Simulation summary

[HSE06+D3(BJ)] CH3N3O2Se (P-1), at 8 GPa: calculated band gap = 4.81 eV
[evGW@r²SCAN] monoclinic C₂H₁₂F₆N₆Ti (C2/m), +2.4% biaxial strain parallel to (001): calculated smallest direct gap = 9.078 eV
[DFT-HSE06] orthorhombic BNi₃Sr (Imma) (remark: without LO-TO splitting): highest zone-center phonon frequency = 571 cm-1
[DFT-PBEsol] rhombohedral FeLiSe₂ (R-3m): formation energy = -0.55 eV/atom
[DFT-HSE06] trigonal ClCsGeO₆ (P312), under uniaxial strain of -1.6% in the [11-20] direction: mean transverse strain = 0.422 %
[HSE06+D3] C6H8O4 (P1), +3.6% biaxial strain in the (010) plane (remark: doubtful): mean electron effective mass = 2.95 m_e
[SevenNet-l3i5 (machine-learned potential)] Hf2TiVO8 (Pmm2): volume = 12.9 Å³/atom
[SevenNet-0 (machine-learned potential)] rhombohedral BiCd₂GaO₆ (R3): formation energy = -1.16 eV/atom
[PET-OMat-S (machine-learned potential)] WCu2Co (R-3m): formation energy = 0.34 eV/atom
[DFT-PBEsol] orthorhombic Al₅Cu₆Nb (Cmmm) (remark: doubtful: it relaxed to a cell whose proportions differ from the given one's by over 8%): volume = 13.3 Å³/atom
[DFT-r2SCAN] tetragonal Co₂N (P4₂/mnm): reflectance at 589 nm = 60.83 %, refractive index at 589 nm = 3.826
[TASK] 4H-CSi (P6₃mc), shear strain of +3% between the [1-100] and [11-20] directions: mean electron effective mass = 0.33 m_e; vs experimental value: unstrained CSi (4H, P63mc): electron mass 0.36 m_e (conductivity)